Computed values

pristine Mo(110) after an uptake of 21.5 F atoms nm⁻², recoil ejection of F from the surface, 5.745 eV F recoil perpendicular to and away from the surface, outermost site, 1 F–Mo surface bond, cell area 0.84 nm², 0 K, one run
functional: r2SCAN molecular dynamics
potential energy change ΔV at 7.48 fs along the trajectory: 1.78 eV
potential energy change ΔV at 17.17 fs along the trajectory: 3.55 eV
potential energy change ΔV at 30.45 fs along the trajectory: 4.45 eV
potential energy change ΔV at 44.56 fs along the trajectory: 4.65 eV

(0001) surface of α-quartz SiO2, originally bare and siloxane-terminated, then dosed with 7.0 HF per nm², recoil ejection of H2O from the surface, single-trajectory MD, 0.8502 eV outward-normal recoil of the intact H2O, which has no covalent bonds to the surface and its O 0.60 Å below the highest atom, 1.44 nm² cell, 0 K
functional: r2SCAN molecular dynamics
remark: may be off, as the trajectory didn't conserve energy well
potential energy change ΔV at 17.8 fs along the trajectory: 0.13 eV
potential energy change ΔV at 37.3 fs along the trajectory: 0.33 eV
potential energy change ΔV at 59.8 fs along the trajectory: 0.49 eV
potential energy change ΔV at 85.3 fs along the trajectory: 0.59 eV

Si0.5Ge0.5(100)-(2×1), with one H on each dimer atom, then modified (added HCl: 2.4 per nm²), recoil ejection of H from the surface, kick along the outward normal to the H atom, which has 1 H-Ge bond to the surface and lies 1.84 Å below the highest atom, 1.22 nm² cell at 0 K, one trajectory after a recoil of 3.322 eV
functional: r2SCAN molecular dynamics
potential energy change ΔV at 2.26 fs along the trajectory: 1.03 eV
potential energy change ΔV at 5.28 fs along the trajectory: 2.31 eV
potential energy change ΔV at 9.81 fs along the trajectory: 2.83 eV
potential energy change ΔV at 16.26 fs along the trajectory: 3.04 eV
potential energy change ΔV at 24.59 fs along the trajectory: 3.13 eV

bare Si(100), with buckled dimers (p(2×2)), one impact of a neutral 25 eV C atom, incident along the normal, aimed at a point 0.1 Å from the highest Si atom, on a line that passes 0.10 Å from Si at the top and 1.82 Å from Si 1.4 Å below the top, slab at 0 K, depths below the host's highest atom, negative above it
functional: r2SCAN molecular dynamics
remark: one trajectory, not a mean
potential energy change ΔV at 0.4 fs along the trajectory: -0.30 eV
potential energy change ΔV at 3.6 fs along the trajectory: -0.81 eV
potential energy change ΔV at 6.6 fs along the trajectory: -2.00 eV
potential energy change ΔV at 9.6 fs along the trajectory: -2.03 eV
potential energy change ΔV at 13.2 fs along the trajectory: 17.11 eV
potential energy change ΔV at 15.1 fs along the trajectory: 6.15 eV